| Crystal | Space group | Case | Theory | Result |
|---|---|---|---|---|
| Al2CS | P-4m2 | - | PET-OMAD-S+D3(BJ) (machine-learned potential) | wavenumber of the lowest-lying optical phonon at the Brillouin zone centre (negative if imaginary) 209.8 cm⁻¹; Tr(κ_L)/3 at 300 K 81.48 W/(m K); 300 K lattice thermal conductivity (LTC) transverse to the c axis 93.81 W/(m K); c-axis lattice thermal conductivity at 300 K 56.83 W/(m K); direction-averaged lattice contribution to the thermal conductivity at 300 K with every element isotopically pure 83.12 W/(m K) |
| barium magnesium nitride BaMg2N2 | P-3m1 | at 9 GPa | PBEsol | wavenumber of the lowest-lying optical phonon at the Brillouin zone centre (negative if imaginary) 84.36 cm⁻¹; Tr(κ_L)/3 at 300 K 8.913 W/(m K); 300 K lattice thermal conductivity (LTC) transverse to the c axis 10.60 W/(m K); c-axis lattice thermal conductivity at 300 K 5.531 W/(m K); direction-averaged lattice contribution to the thermal conductivity at 300 K with every element isotopically pure 9.082 W/(m K) |
| Cu-Ga-Sn compound CuGaSn | F-43m | - | LDA | wavenumber of the lowest-lying optical phonon at the Brillouin zone centre (negative if imaginary) 135.2 cm⁻¹ |
| half-Heusler TiIrSb | F-43m | - | PBEsol | wavenumber of the lowest-lying optical phonon at the Brillouin zone centre (negative if imaginary) 194.6 cm⁻¹; mean electronic dielectric constant ε_∞ 18.02; long-wavelength refractive index n_∞ averaged over polarisation directions 4.245; birefringence n_∥ − n_⊥ relative to the optic axis 0.000 |
| YCuSe2 | Pnma | - | PBEsol | wavenumber of the lowest-lying optical phonon at the Brillouin zone centre (negative if imaginary) 31.15 cm⁻¹ |
| In3BAl2Sb6 | Pmm2 | - | SevenNet-0 (machine-learned potential) | wavenumber of the lowest-lying optical phonon at the Brillouin zone centre (negative if imaginary) 28.17 cm⁻¹ |
| Pb3SnS2Te2 | P3m1 | at 6 GPa | PET-OMat-S (machine-learned potential) | wavenumber of the lowest-lying optical phonon at the Brillouin zone centre (negative if imaginary) -41.62 cm⁻¹ |
| Fe-Co-Sn compound Fe2CoSn | F-43m | - | r2SCAN | wavenumber of the lowest-lying optical phonon at the Brillouin zone centre (negative if imaginary) 182.5 cm⁻¹ |